{"formula": "PH3 adsorbed on bare Co(0001)", "case": "coverage 1.19 per nm², intact", "xc": "r²SCAN+rVV10", "remark": "at best metastable, as a reacted form is lower in r2SCAN+rVV10", "shortest bond from adsorbate P to surface Co [Å]": 2.17, "shortest bond from adsorbate H to surface Co [Å]": 1.60, "largest change in P-H bond length on adsorption [Å]": 0.219}